Computed values

Task: estimate the r²SCAN result for Mg12In3Ga (space group P4/mmm).
Answer: lattice constant a 4.405 Å and lattice constant c 17.89 Å

Q: What does r²SCAN give for Al2W12MoNb (space group C2/m, #12)?
A: The density of states within about 0.4 eV of the Fermi level is 0.550 states/eV per atom and the energy of mixing from MoW6Al and NbW6Al in the R-3m structure is -0.453 meV/atom.

Task: estimate the HSE result for the (0001) surface of La2Se3 (space group R-3c) (13.0 Å film).
Answer: calculated band gap 2.94 eV
In the lab, bulk La2Se3 (I-43d) shows a band gap of 2.3 eV.

Task: estimate the HSE result for the SnAg4Au4(110) surface (space group I4/mmm, #139) (d_slab = 6.3 Å) (remark: doubtful: it includes the strain energy of another functional's geometry).
Answer: surface energy 0.97 J/m2

Q: What does SCAN+rVV10 give for a neutral Sn vacancy (VSn) (site 2 of 2) in ordered Sn0.125Si0.375Ge0.5 (space group Pm, #6) (32-site supercell)?
A: The calculated gap between filled and empty levels is 0.000 eV.

Task: estimate the HSE03 result for Nb11ScHf4C16 (space group Immm, #71).
Answer: density of states within about 0.4 eV of the Fermi level 0.268 states/eV per atom

Q: What does vdW-DF3-opt1 give for Co2YGe2 (space group I4/mmm, #139)?
A: The density of states within about 0.2 eV of the Fermi level is 0.662 states/eV per atom.

Q: What does LDA give for the ordered LiBr0.5I0.5(010) surface (space group Cm, #8) (d_slab = 4.3 Å) (remark: doubtful: it includes the strain energy of another functional's geometry)?
A: The surface energy is 0.23 J/m2.

Q: What does GGA-PBEsol give for the Zn2Ni3W(101) surface (space group P4/mmm, #123) (d_slab = 5.1 Å)?
A: The work function is 4.45 eV.

Task: estimate the r²SCAN result for Al2Sr3Ge4 (space group C2/m, #12).
Answer: lattice constant a 12.70 Å, lattice constant b 4.184 Å, lattice constant c 8.872 Å, density 4.565 g/cm³, mean distance to the nearest neighbour 2.752 Å and β of the conventional cell 110.4 °

Q: What does HSE give for the ScLa2Ge2(100) surface (space group P4/mbm, #127) (d_slab = 7.5 Å)?
A: The work function is 2.44 eV.

Q: What does MACE-MPA-0+D3(BJ) (machine-learned potential) give for a substitutional Al impurity at the Si site (AlSi) in SiBiSe3 (space group R-3, #148) (substituted fraction x = 1/6)?
A: The substitution energy is -0.06 eV.

Task: estimate the r²SCAN result for a substitutional As impurity at the Bi site (AsBi) (site 1 of 3) in ordered Hf0.25Zr0.75Bi (space group Pmmn, #59) (substituted fraction x = 1/16).
Answer: density of states within about 0.4 eV of the Fermi level 0.537 states/eV per atom

Task: estimate the HISS result for 1T-palladium ditelluride.
Answer: density of states within about 0.4 eV of the Fermi level 0.364 states/eV per atom

Q: What does r²SCAN give for Fe8Mn3Si5 (space group Pm-3m, #221)?
A: The lattice constant a is 5.528 Å.

Task: estimate the r2SCAN+D4 result for AgF2 (silver difluoride) (space group Immm, #71).
Answer: density of states within about 0.4 eV of the Fermi level 0.566 states/eV per atom

Task: estimate the GGA-PBEsol result for BaSrCa4P2Sb2 (space group I4mm).
Answer: volume 35.3 Å³/atom

Q: What does HSE give for the Pd2Mg4Ca(001) surface (space group P42/mnm, #136) (d_slab = 4.4 Å) (remark: doubtful)?
A: The density of states within about 0.2 eV of the Fermi level is 0.369 states/eV per atom.

Q: What does SevenNet-0 (machine-learned potential) give for the Ga3NiCo2(10-10) surface (space group P-3m1, #164) (d_slab = 3.5 Å)?
A: The surface energy is 1.57 J/m2.

Task: estimate the r²SCAN result for a neutral He interstitial (He_i) in RbC3O3 (dirubidium rhodizonate) (space group C2/m, #12) (28-site supercell).
Answer: onset of strong absorption (10 per μm) 1.273 eV, reflectance at 589 nm 42.51 %, refractive index at 589 nm 1.021, extinction coefficient at 589 nm 1.737, refractive index at 193 nm 1.321 and extinction coefficient at 193 nm 0.042

Task: estimate the HSE result for a (110) film of Nb4VC5 (about 9 Å thick ({321} on the underlying cubic axes)).
Answer: calculated band gap 0.00 eV

Q: What does GGA-PBEsol give for a neutral Pt vacancy (VPt) (next to 4 Pt and 4 Zn) in Zn5Pt5La2 (space group Pmmm, #47) (24-site supercell)?
A: The density of states within about 0.4 eV of the Fermi level is 0.457 states/eV per atom.

Task: estimate the MACE-MPA-0 (machine-learned potential) result for the RhCs4O4(100) surface (space group I4/m, #87) (d_slab = 4.3 Å) (remark: not the ground state).
Answer: surface energy 0.26 J/m2

Task: estimate the MACE-MPA-0 (machine-learned potential) result for Ba2Ge2AsP3 (space group C2, #5).
Answer: formation energy -0.57 eV/atom